Calculated properties

Calculations on C₁₂H₂₈NiP₂Se₄ [P2₁/c] (pressurized to 6 GPa) with HSE06 (remark: doubtful) yield a directionally averaged hole effective mass (harmonic mean) of 5.695 m_e.
Calculations on C₁₀H₅ClO₃ [P1̄] (pressurized to 6 GPa) with optB88-vdW (remark: doubtful) yield a directionally averaged hole effective mass (harmonic mean) of 6.775 m_e.
With TASK, we obtain for Al₂SbAsS₆Se₂ [P1] (remark: doubtful) a directionally averaged hole effective mass (harmonic mean) of 1.838 m_e.
With HSE06, we obtain for PbHg₂S₃ [P3m1] (remark: doubtful) a directionally averaged hole effective mass (harmonic mean) of 0.716 m_e.
Calculations on scandium dioxide [C2/m] ((001)-plane biaxial strain: +2.4%) with PBEsol yield a directionally averaged hole effective mass (harmonic mean) of 1.560 m_e and an average in-plane stress (tensile positive) of 6.429 GPa.
Calculations on C8H12S4 [P-1] (at 1.5 GPa) with LDA yield a directionally averaged hole effective mass (harmonic mean) of 1.951 m_e.
Calculations on CsNa₂Cl₃ [P3̄m1] with PBEsol yield a directionally averaged hole effective mass (harmonic mean) of 1.253 m_e, a polycrystalline shear modulus in the Voigt-Reuss-Hill approximation of 10.96 GPa, a VRH Young's modulus of 27.97 GPa, an elastic stiffness c11 of 31.25 GPa and an elastic stiffness c12 of 12.80 GPa.
With LDA, we obtain for BaLi₄P₂ [R3̄m] a directionally averaged hole effective mass (harmonic mean) of 0.446 m_e.